Calculated properties

monoclinic CsGaTeS (Cc, no. 9); PET-OMat-S+D3(BJ) (machine-learned potential) (remark: doubtful: the cell and its end members may not have kept one structure); mixing enthalpy with respect to C2/c CsGaS2 and C2/c CsGaTe2 10.32 meV per atom
orthorhombic BaSrHfZrO6 (Pmmm, no. 47); optB88-vdW; calculated VBM–CBM gap 3.34 eV